Calculated properties

| compound | symmetry | theory | result |
|---|---|---|---|
| VRbFrSe3 | C2/m, #12 | r²SCAN+rVV10 shifted to the HSE06 gap | calculated E_onset − E_g 0.15 eV; absorption threshold for vertical transitions at α = 10 μm⁻¹ 3.31 eV; optical absorption coefficient for vertical transitions at a wavelength of 589 nm 0.00 per μm; maximum theoretical PV efficiency for a 0.5-micrometer-thick absorber (direct absorption only) 10.5 % |
| BrF10As | P-1, #2 | r²SCAN+rVV10 | average QTAIM atomic volume of As 5.1 Å³; average QTAIM atomic volume of Br 9.7 Å³; average QTAIM atomic volume of F 14.5 Å³ |
| ZnAuPdMn | I-4m2, #119 | r²SCAN | enthalpy of formation -0.41 eV per atom |
| Ag5DyBa2S6 | C2/m, #12 | r²SCAN | electron DOS effective mass 0.62 mₑ; conduction band effective density of states N_c at 300 K 1.2e+19 cm⁻³; splitting between the lowest and second-lowest conduction bands 0.66 eV; hole effective mass 1.1 mₑ; density of states effective mass of holes 1.1 mₑ; effective density of states at the valence band edge at 300 K 3e+19 cm⁻³ |
| CsLaIn2Cl6 | R3 | r²SCAN+rVV10 | average QTAIM atomic volume of Cs 39.3 Å³; average QTAIM atomic volume of La 21.7 Å³; average QTAIM atomic volume of In 33.7 Å³; average QTAIM atomic volume of Cl 35.2 Å³ |
| C25H35NO4 | P1, #1 | r²SCAN+rVV10 | 2p orbital population per N atom (occupied states) 3.4; centre of gravity of the occupied N 2p states with respect to the top of the valence band -5.48 eV |
| RbSbBrF3 | P-1, #2 | r²SCAN | average QTAIM atomic volume of Rb 26.8 Å³; average QTAIM atomic volume of Sb 19.1 Å³; average QTAIM atomic volume of Br 40.8 Å³; average QTAIM atomic volume of F 16.0 Å³ |
| Sr2BaI6 | C2/m, #12 | r²SCAN+rVV10 | calculated direct gap E_g,dir with spin-orbit coupling included 3.74 eV |
| SnV2C MAX phase | - | r²SCAN | magnitude of the spin contribution to the vanadium magnetic moment in the presence of SOC 0.20 Bohr magnetons |
| CuRh2Sr | R3m, #160 | r²SCAN | total magnetic moment per atom 0.24 Bohr magnetons per atom |
| ScCuCaSe3 | P21/m, #11 | r²SCAN | second-order elastic constant C44 29.2 GPa; second-order elastic constant C55 31.2 GPa; second-order elastic constant C66 42.3 GPa; second-order elastic constant C15 -5.4 GPa; second-order elastic constant C25 -1.5 GPa; second-order elastic constant C35 6.6 GPa |
| BiPd2Sc2 | P4/mbm, #127 | r²SCAN | imaginary part of the interband dielectric function at 3 eV 14; imaginary part of the interband dielectric function at 5 eV 10 |
| PaHCl | R-3m, #166 | r²SCAN+rVV10 | V_zz(H) 0.10 ×10²¹ V/m²; EFG asymmetry parameter η at the H site 0.00; magnitude of the H quadrupole coupling constant 0.0071 MHz; H NQR frequency ν_NQR (highest line) 0.0053 MHz; V_zz(Cl) 2.52 ×10²¹ V/m²; EFG asymmetry parameter η at the Cl site 0.00 |
| Sc2Ag5F12 | C2/m, #12 | r²SCAN | total magnetic moment per atom 0.00 Bohr magnetons per atom |
| Zn10Pd2Mg | Fmmm, #69 | r²SCAN | magnitude of the Pd quadrupole coupling constant 135 MHz; Pd NQR frequency ν_NQR (highest line) 40.4 MHz |
| SnAu6Y | C2/m, #12 | r²SCAN | mean atoms-in-molecules (AIM) charge on Y 1.85 e; mean atoms-in-molecules (AIM) charge on Au -0.44 e; mean atoms-in-molecules (AIM) charge on Sn 0.79 e |